Computed values

compound & symmetry & case & functional & remark & result \\
\hline
HF$_{2}$⁻/NH$_{4}$⁺-driven aqueous cleavage of the Si-O bond in the SiO_xN_y model cluster Si(NH$_{2}$)$_{3}$-OSiH$_{3}$ & - & associative reaction path, 1 M etchant as a preformed complex, 3 added explicit waters & PBE0-D3(BJ)/SMD//B3LYP-D4 & this method missed its lab check & Gibbs free energy of the reactant complex relative to the separated reactants at 25 °C 10.1 kJ/mol; Gibbs free energy of the first transition state (Si-F bond formation) relative to the separated reactants at 25 °C 21.4 kJ/mol; free-energy difference at 25 °C (first intermediate, an adduct, minus separated reactants) -36.0 kJ/mol; ΔG of TS2 vs. separated reactants (H transfer, 25 °C) -26.5 kJ/mol; Gibbs free energy of the second intermediate (adduct) relative to the separated reactants at 25 °C -27.3 kJ/mol; G(TS3) − ΣG(isolated reactants) for Si–O bond making with H transfer at 25 °C 11.1 kJ/mol \\
Al$_{2}$Pt & No. 225 & cubic fluorite, shear plane (111), shear direction [1-10], all other σ$_{ij}$ = 0 & PBEsol & - & shear force per unit deformed area at 1.4% shear strain 0.53 GPa; shear force per unit deformed area at 3.5% shear strain 1.30 GPa; shear force per unit deformed area at 7% shear strain 2.36 GPa; shear force per unit deformed area at 8.8% shear strain 2.67 GPa \\
anatase TiO2 & I41/amd & Mn on Ti's site, charge +1, spin 2, about Cs symmetry, nucleus: O with 1 Mn at 1.90 Å and 2 Ti at 1.94 to 1.99 Å, 1.9 Å from the atom with the most spin & r2SCAN on HSE06 geometries & a lower, rearranged state exists; a state with opposed spins is lower; the ground state is unsure & nuclear quadrupole coupling constant of ¹⁷O 2.65 MHz; atomic spin population (Voronoi partitioning) 0.034 electrons \\
2H-WSe$_{2}$ & No. 194 & Se-site P, 2H polytype, at the measured lattice, charge -1, C3v symmetry, local vibrational mode: the highest of 2 & r²SCAN & - & fractional contribution of the defect's phosphorus atom to the kinetic energy of the mode 0.88; largest single-atom fractional contribution to the mode kinetic energy among the 3 W neighbors 2.43 Å away from the P of the defect 0.04; fraction of the mode's kinetic energy on a W atom 2.43 Å from the defect's P atom (2nd largest fraction among 3 such atoms) 0.04; mode KE fraction on one W at 2.43 Å from defect P (3rd highest of 3 values) 0.03; angle between the c axis and the displacement of the defect P atom 0 ° \\
Cu substituting for Al at the coincidence interface of RhAl(110) with O-terminated α-quartz SiO2(0001) & - & substituting for Al 3.2 Å from the interface plane, one solute atom per 1.25 nm², matched at 10:6 surface cells, rotated by 0°, SiO2 strained by 0.9% and -1.1% & r²SCAN & not checked against measurements; an idealized interface, with no sites tried inside the SiO2; the partner has distorted & segregation energy relative to a substitutional site in bulk RhAl (negative = favorable segregation) 0.94 eV \\
clean m-ZrO$_{2}$(001) & - & etch step CF3I(g) → CF3 (on 1 O and 1 Zr) + I (on 2 Zr), with the surface's O-Zr formed (CF3I breaking its C-I bond), 1.07 nm² surface cell & RPBE//r2SCAN+rVV10 & not checked against measurements; the surface is metastable, as it has a lower form & initial-state adsorption energy E$_{ads}$ (negative values indicate binding) 0.21 eV; energy of the product relative to the separated reactants -0.96 eV \\
reaction Al(CH$_{3}$)$_{3}$* → Al(CH$_{3}$)$_{2}$* + CH$_{3}$* on the Al/Sc termination of Al$_{3}$Sc(111) precovered by N(CH$_{3}$)$_{2}$ at 4.3 per nm² & - & surface cell area 1.16 nm² & harmonic transition-state theory on RPBE//rev-vdW-DF2 & the saddle has no imaginary mode on a rigid slab; the layer rearranges into a higher form than its reference, and a lower one may exist; the barrier may be too low, as DFT didn't follow the whole path & log10 k$_{b}$ (s⁻¹ per site, unit coverages) at 300 °C -0.4; log10 of the reactive sticking coefficient at 300 °C, neglecting site blocking by the layer -26.2 \\
Sr-Sn co-doped wurtzite GaN with 4.17% Sr and 4.17% Sn on the cation sites & - & zero external stress, single Ga$_{44}$Sr$_{2}$Sn$_{2}$N$_{48}$ SQS cell, concerted ferroelectric switching via layered hexagonal geometry & PBEsol & the same calculation in r2SCAN+rVV10 missed its lab check; real films switch at far lower fields & intrinsic coercive field from the maximum slope of the switching path, forward 37.6 MV/cm; intrinsic coercive field from the maximum slope of the switching path, backward 37.3 MV/cm \\
Ga-site vacancy with 3 H atoms added, near the interface of Al$_{2}$SiO$_{5}$ on (0001) GaN & - & at a depth of 3.5 Å in GaN, measured from interface 1 between its Ga face (0001) and Al$_{2}$SiO$_{5}$ & HISS & one site in one model; a metastable level in HSE06; includes a wider rearrangement of the stack; an unsure charge correction; its depth differs with its charge; the same calculation in HSE06 missed its lab check & E$_{t}$ − E$_{v}$ (+5/+4), GaN 2.15 eV; E$_{t}$ − E$_{v}$ (+4/+3), GaN 1.89 eV; E$_{t}$ − E$_{v}$ (+3/+2), GaN 2.10 eV \\
S-substituted bixbyite Y$_{2}$O$_{3}$(111) (4.6 O per nm² replaced by S, starting from the bare surface) & - & reaction O(surface) + 1/2 S2(g) → S(surface) + 1/2 O2(g), 1.94 nm² surface cell & r2SCAN+rVV10 & not checked against measurements; a rebuilt layer, which a real surface needn't reach & mean ΔE$_{rxn}$ from zero up to this coverage 1.70 eV \\
InGaZnO$_{4}$ (amorphous, low density, 5.53 g/cm³) & - & O atom (of a hydroxyl; neighbours Zn at 1.96 Å (which has 5 O), Zn at 2.11 Å (5 O), In at 2.26 Å (5 O); H at 0.974 Å; 0.97 Å from the defect) at interstitial H (charge +1; as a hydroxyl; nearest metals Zn at 2.3 Å, Zn at 2.4 Å, In at 2.5 Å, Ga at 2.7 Å and Ga at 3.4 Å) & r2SCAN with a full core hole & such values missed their lab check; a learned potential made the glass & O K-edge onset energy relative to that of the same atom in the defect-free cell 2.25 eV; shift in the center of gravity of the O K-edge absorption relative to the same atom without the defect 0.88 eV \\
MgZn3Se4 & P-43m & Sn on Se's site, an ordered alloy & r²SCAN & the spin is unsure & unpaired electron count at charge +3 1; unpaired electron count at charge +1 1; unpaired electron count at charge -1 1 \\